First-principles data

formula & space group & case & theory & remark & result \\
\hline
Mn3SO6 & R3, No. 146 & - & PET-OMat-S (machine-learned potential) & - & elastic constant C44 50.88 GPa; Poisson's ratio (Hill average) 0.307; longitudinal speed of sound in a polycrystal 6.720 km/s; transverse speed of sound in a polycrystal 3.546 km/s; elastic Debye temperature 539.0 K \\
zirconium aluminum germanide Zr4AlGe & P-6m2, No. 187 & - & PBEsol & - & formation energy -0.52 eV/atom \\
hafnium platinum sulfide HfPtS4 & P2/m, No. 10 & -2.4% (100) biaxial strain & PBE+D3(BJ) & without LO-TO splitting & highest zone-center phonon frequency 356 cm-1 \\
indium aluminum arsenide In2AlAs3 & P3m1, No. 156 & - & r2SCAN & - & calculated band gap 0.70 eV \\